fluorite-type PtSn2 (space group Fm-3m), +1% biaxial strain in the (111) plane / PET-OMAD-S (machine-learned potential) / lowest optical phonon at the zone centre (negative if imaginary) 123.5 cm⁻¹
hexagonal BaAgP (space group No. 187), -3% uniaxial strain along [0001] / M06 / calculated band gap 1.4 eV
monoclinic Sn3PbCl8 (space group No. 8) / DFT-PBEsol / electron effective mass 0.64 electron masses
trigonal SrBi2S6 (space group No. 162), -1% uniaxial strain along [1-100] / SevenNet-l3i5 (machine-learned potential) / lowest optical phonon at the zone centre (negative if imaginary) 49.26 cm⁻¹
rhombohedral ordered CdS0.2Se0.6Te0.2 (space group No. 160) / SevenNet-l3i5 (machine-learned potential) / volume 24 Å³ per atom
monoclinic Ca2ZnO3 (space group No. 12) / BEEF-vdW (remark: doubtful) / hole mass (harmonic mean over directions) 1.744 m_e
rhombohedral InGa6N5As2 (space group No. 160) / DFT-r2SCAN / volume 15 Å³ per atom
RbCdP (space group P63/mmc) / vdW-DF3-opt1 / bulk modulus 33 GPa
tetragonal CoPt2Pd (space group No. 123) / EAM (force field) / shear modulus (Hill average) 64.48 GPa / Young's modulus (Hill average) 178.2 GPa / elastic constant C11 365.8 GPa / elastic constant C12 188.3 GPa / elastic constant C13 225.2 GPa / elastic constant C33 273.2 GPa
monoclinic TlCdInI2Br4 (space group No. 5) / DFT (LDA) / volume 33 Å³ per atom
rhombohedral CaZrO3 (space group No. 161) / DFT (LDA) / calculated smallest direct gap 4.561 eV
cubic Sc4P3Se (space group No. 221) / DFT-r2SCAN / bulk modulus 102 GPa
rhombohedral LaPd2Ga (space group No. 166), on the lattice of LaPd2Sn / WC / density of states within about 0.2 eV of the Fermi level 0.579 states/eV per atom / mean Fermi velocity 5.322 10⁵ m/s
InCu2PSe4 (space group I-42m) / r2SCAN+D4+SOC / volume 24 Å³ per atom
ZnO (space group P63mc), -0.5% biaxial strain in the (11-20) plane / DFT-r2SCAN (remark: without LO-TO splitting) / highest zone-center phonon 566 cm⁻¹
tetragonal Y2CuZnAs2O2 (space group No. 115) / r2SCAN+rVV10 / volume 17 Å³ per atom